Computed values

Q: What does ωB97M-V//r²SCAN+rVV10 give for the reaction Cl* + Si3H8 → H* + SiH(SiH3)2Cl on Si0.5Ge0.5(100)-(2×1), with one Cl on each dimer atom (1.22 nm² cell) (remark: r2SCAN+rVV10 missed its lab check on barriers; one random arrangement of the alloy)?
A: The activation barrier (from the adsorbed state) is 1.36 eV and the transition-state energy (relative to the separated reactants) is 0.98 eV.

Q: What does transition-state theory on rev-vdW-DF2//r²SCAN+rVV10 give for MoCl5 adsorbed on a full inhibitor layer of FC6H4NH2 (bound by FC6H4NH2 → C6H5NF* + ½ H2; 2.7 per nm²) on W(110) (clean surface) (slab cell with a surface area of 1.48 nm²) (remark: not checked against measurements; each molecule is taken to wait as the bound ion; it binds more strongly between the inhibitors; the adsorbed precursor is ionized, so this holds only at about one per cell; with estimated vibrations)?
A: The Arrhenius activation energy of molecular desorption (400 °C) is 1.26 eV, the log10 of the rate constant of molecular desorption in s⁻¹ (250 °C) is 4.7, the log10 of the rate constant of molecular desorption in s⁻¹ (400 °C) is 7.4 and the log10 of the rate constant of molecular desorption in s⁻¹ (550 °C) is 9.1.